Calculated properties

amorphous form of Ga2O3, Ga atom (bonded to 5 O; 3.27 Å from the defect) at an O vacancy holding two H (charge 0; as two H on metals; the missing O was bonded to 3 Ga; nearest metals Ga at 1.9 Å, Ga at 2.2 Å, Ga at 2.6 Å, Ga at 2.7 Å and Ga at 2.9 Å)
functional: LAK on r²SCAN geometries
remark: such values missed their lab check; a learned potential made the glass
⁷¹Ga NMR quadrupolar coupling parameter C_Q: 11.7 MHz

amorphous In-Ga-O with In:Ga = 1:2, Ga atom (bonded to 4 O at 1.81 to 1.84 Å), defect-free, melt-quenched sample 8
functional: LAK on r²SCAN geometries
remark: such values missed their lab check; a learned potential made the glass
⁷¹Ga NMR quadrupolar coupling parameter C_Q: -10.0 MHz

amorphous In-Ga oxide (In:Ga = 1:5), Ga atom (bonded to 4 O; 2.47 Å from the defect) at interstitial H (charge +1; as a hydroxyl; nearest metals Ga at 2.4 Å, Ga at 2.5 Å, In at 2.5 Å, Ga at 2.7 Å and Ga at 3.3 Å)
functional: LAK on r²SCAN geometries
remark: such values missed their lab check; a learned potential made the glass
⁷¹Ga NMR quadrupolar coupling parameter C_Q: 12.1 MHz

amorphous 1:3:2 indium-gallium-zinc oxide, Ga atom (with a share of the trapped electrons; neighbours O at 1.90, 1.91 and 1.96 Å; nearest metal Zn at 2.43 Å; 1.75 Å from the defect) at an O vacancy with one H 3.9 Å away (charge -1; as H on metal; the missing O was bonded to 2 Ga and 1 Zn; the metals nearest to the vacant site are Zn at 1.2 Å, Ga at 1.8 Å, Ga at 2.2 Å, Zn at 3.1 Å and Zn at 3.6 Å)
functional: HSE06 on r²SCAN geometries
remark: such values missed their lab check; a learned potential made the glass; metals trap two of the electrons, and in HSE06 such forms are almost never as stable as charge +1; includes a lasting rearrangement of the glass
⁷¹Ga NMR quadrupolar coupling parameter C_Q: -31.2 MHz
EFG asymmetry parameter η: 0.45